Simulation summary

Crystal & Symmetry & System & Theory & Minimum optical phonon frequency ω_min at the Γ point (imaginary modes negative) [cm-1] \\
\hline
tantalum niobium titanium carbide (TaNbTi2C2) & P3m1, trigonal & - & MACE-MPA-0 (machine-learned potential) & 48.42 \\
Cd5HgSe4Te2 & P3m1, trigonal & +4.5% uniaxial strain along [11-20], other dimensions held & Stillinger-Weber (force field) & 26.50 \\